r2SCAN gives N on O's site in amorphous InGaZnO4 of low density (5.53 g/cm³) (at an O site originally bonded to Ga at 1.86 Å, Zn at 1.94 Å, In at 2.32 Å, In at 2.40 Å) (remark: a learned potential made the glass; not checked against measurements, and a related check on crystals missed; a single hole may be bound too weakly; one site in one model) an effective two-electron correlation energy (U_eff) of 0.21 eV.

r2SCAN+rVV10 with PBEsol's Born charges and ε∞ gives TiO2:Al (rutile, 2 Al_Ti + 1 V_O in 16 f.u.) ((110)-oriented film constrained to the RuO2 lattice, most stable arrangement tested, Cm phase, ideal rutile frame with a ≤ b, single-domain state at fixed strain and 0 K) (remark: this method missed its lab check; the rutile cell can't hold a distortion that may lower it; for one orientation of the dopants; the cell is polar, so this may be a frozen ferroelectric's response; undoped rutile TiO2 comes out much too soft) an average static dielectric constant of 68.9, a zero-frequency dielectric constant for E ⊥ film plane of 63.8, an a-axis static dielectric constant of 64.3, a static relative permittivity along the b axis of 64.3 and a static dielectric tensor component εcc of 78.1.

RPBE predicts that a lone Al adatom on Al(111) strained biaxially by −3% (remark: the same calculation in r2SCAN+rVV10 missed its lab check on metal adatoms) has an atomic adsorption energy with respect to the isolated atom (negative means binding) of -2.240 eV.

a collision-limit estimate on PBE0-D3(BJ) gives the gas-phase reaction NiMe2(cod) → NiMe2 + cod (cod: 1,5-cyclooctadiene) (remark: not checked against measurements; a ground state's spin is unsure) a common logarithm of an upper bound on the high-pressure-limit rate constant in s⁻¹ at 200 °C of 5.5, a common logarithm of an upper bound on the high-pressure-limit rate constant in s⁻¹ at 300 °C of 8.1 and a common logarithm of an upper bound on the high-pressure-limit rate constant in s⁻¹ at 400 °C of 10.0.